Simulation summary

compound	symmetry	method	average volume per atom [Å3/atom]
RaLuCuSe3	P21/m	DFT-r2SCAN	27